crystal	case	functional	effective coordination number of Ga	mean bond length of Ga [Å]	effective coordination number of Sr	mean bond length of Sr [Å]	effective coordination number of Hf	mean bond length of Hf [Å]
Sr/Hf co-substituted wurtzite GaN with cation-site fractions of 4.17% Sr and 4.17% Hf	stress-free, Ga$_{44}$Sr$_2$Hf$_2$N$_{48}$ SQS supercell, one configuration	r2SCAN+rVV10	4.0	1.951	4.0	2.367	4.0	2.042